Computed values

| Compound | System | Functional | Remark | Energy of the relaxed post-impact slab and all outgoing species at rest, relative to the initial slab plus the isolated projectile [eV] |
|---|---|---|---|---|
| Si(100)-2×1 fully covered by Cl-Si-Si-Cl dimers | one impact of a neutral 35 eV Ar atom, incident along the normal, aimed at a point 0.1 Å from the highest atom, which is Cl, on a line that passes 0.10 Å from Cl 1.9 Å above the top and 0.67 Å from Si at the top, slab at 0 K | RPBE on r2SCAN geometries | not checked against measurements; one trajectory, not a mean | 8.51 |